DFT results

Compound, Symmetry, System, Theory, Remark, Result
In₂Ca₅N₄, Cmce, -, r²SCAN, -, cell volume per atom 18.9 Å3/atom
BiInSe3, R3m, Fe on In's site, HSE06, -, transition level ε(0/1−) measured from the VBM 0.27 eV; transition level ε(0/1−) measured down from the CBM 0.95 eV
CuCaN, P4₂/mmc, holes in the valence band, HSE06 with spin–orbit coupling, -, peak τ-scaled power factor σS²/τ at 300 K 43 ×10¹⁰ W/(m K² s); peak τ-scaled power factor σS²/τ at 600 K 86 ×10¹⁰ W/(m K² s); peak τ-scaled power factor σS²/τ at 900 K 110 ×10¹⁰ W/(m K² s)
L12 PbPt₃, -, -, r²SCAN, -, platinum electric field gradient (V_zz) -17.4 ×10²¹ V/m²; asymmetry parameter of the electric field gradient at Pt 0.00
ordered Ba₀.₇₅Sr₀.₂₅O, Cmmm, vanadium at the Sr position, r²SCAN with HSE06 band edges, further charges may be stable, transition level ε(3+/2+) measured from the VBM 2.30 eV; transition level ε(3+/2+) measured down from the CBM 1.10 eV; transition level ε(2+/0) measured from the VBM 3.02 eV; transition level ε(2+/0) measured down from the CBM 0.38 eV
IrPtZnO₆, P-31c, -, r²SCAN, -, iridium electric field gradient (V_zz) 6.78 ×10²¹ V/m²; asymmetry parameter of the electric field gradient at Ir 0.04
OsTl₂Na₂O₆, C2/m, -, r²SCAN shifted to the HSE06 gap, -, refractive index at a wavelength of 589 nm 2.15
AuLuSrSe₃, P2₁/m, Au-197 Mossbauer data, r²SCAN+rVV10, -, nuclear quadrupole splitting of Au 1.76 mm/s; gold electric field gradient (V_zz) 16.6 ×10²¹ V/m²; asymmetry parameter of the electric field gradient at Au 0.03